First-principles data

compound	system	method	remark	result
amorphous SiO2 with 4.1 OH/nm²	reaction O-H* + Ru(acac)2(CO)2 → O-Ru(acac)(CO)2* + Hacac (Ru(acac)2(CO)2 = bis(acetylacetonato)dicarbonylruthenium) at a full inhibitor layer of acetic acid (bound by AcOH + OH* → C2H3O2* + H2O; 3.4 per nm²), slab cell with a surface area of 1.45 nm²	ωB97M-V//r²SCAN+rVV10	not checked against measurements; one patch of a glass that a learned potential made; other bonds change too; the slab has a lower form	reaction energy (from the separated reactants to the adsorbed products) 0.47 eV; reaction energy (from the separated reactants to the separated products) 0.51 eV
amorphous Al2O3 with 7.2 OH/nm²	reaction [C2H2N3]* + Mo(CO)6 → [C2H2N3]Mo(CO)5* + CO at a full inhibitor layer of 1,2,4-triazole (bound by triazole + OH* → C2H2N3* + H2O; 2.7 per nm²), less one molecule per cell,, slab cell with a surface area of 1.11 nm²	ωB97M-V//r²SCAN+rVV10	not checked against measurements; one patch of a glass that a learned potential made; the slab has a lower form	reaction energy (from the separated reactants to the adsorbed products) -0.21 eV
elementary step Ti(CH3)F3(ads) + H(ads) → TiF3(ads) + CH4(ads) on the Al-terminated (110) surface of Al3Ti	-	RPBE//rev-vdW-DF2	this method puts whole depositions too far uphill	reaction energy (each species adsorbed separately) -0.30 eV
decomposition of surface-bound CH2CHCHN(CH2)CH2 to surface-bound CH2NCH2 and CH2CHCH on silicon-terminated NiSi2(111)	-	rev-vdW-DF2	not checked against measurements	reaction energy (each species adsorbed separately) 0.00 eV